Calculated properties

* Gd3AlO in C222, Pb substituting for Al, 1 in 6: DFT (PBEsol) a 6.698 angstrom, lattice parameter b 6.700 angstrom, lattice parameter c 4.733 angstrom, ⟨d⟩ from the doped site to its 12 NNs 3.377 angstrom, change in cell volume per atom 0.607 %
* BaLaAlS₄ in P2₁/m: DFT (PBEsol) a 6.595 angstrom, lattice parameter b 6.578 angstrom, lattice parameter c 8.462 angstrom
* LaScAu₄In₂ in R3̄m, Pd substituting for Au (Pd_{Au}) (14-fold site), 1 in 16: hybrid DFT (HSE06) ΔE_sub -0.6 eV
* ScFeSi, thin film exposing the (100) face, about 10 Å thick (on the ordered crystal's own axes), with Co for the outermost Fe: DFT (PBEsol) electron work function 4.2 eV
* MnCo₄ in I4/m, (110) slab, 11.6 Å film: DFT (r2SCAN) D(E) averaged from about 0.2 eV below to about 0.2 eV above EF 0.728 states/eV per atom, spin polarization near EF -58.99 %, largest atomic spin magnetic moment 3.567 μB
* Sc₄ZrN₄ in I4/m, Bi substituting for Sc (Bi_{Sc}), 1 in 16: r2SCAN+SOC D(E) averaged from about 0.4 eV below to about 0.4 eV above EF 0.348 states/eV per atom
* Fe2Pt5Ni3 in P4/mmm: r2SCAN+rVV10 D(E) averaged from about 0.4 eV below to about 0.4 eV above EF 0.900 states/eV per atom, spin polarization near EF -61.27 %, largest atomic spin magnetic moment 3.298 μB
* CuInGa₄O₈ in F4̄3m: DFT (r2SCAN) D(E) averaged from about 0.4 eV below to about 0.4 eV above EF 0.474 states/eV per atom, spin polarization near EF -13.74 %, largest atomic spin magnetic moment 0.074 μB
* Au₈AgZn₆ in R3̄: DFT (PBEsol) C33 199.5 GPa, C44 25.18 GPa, polycrystalline Poisson's ratio ν (Hill average) 0.388, polycrystalline longitudinal sound velocity 3.305 km s⁻¹, polycrystalline transverse sound velocity 1.416 km s⁻¹, Debye temperature ΘD from the average sound velocity 186.0 K
* Ca₂Zn₂As₃ in P1̄: DFT (r2SCAN) a 4.174 angstrom, lattice parameter b 8.064 angstrom, lattice parameter c 9.626 angstrom
* CoNi2Sn4 in R-3m: WC D(E) averaged from about 0.4 eV below to about 0.4 eV above EF 0.569 states/eV per atom
* Ru2Co3, (100) film, about 11 Å thick ({211} on the underlying cubic axes): HISS magnetic moment 1.8 μB per atom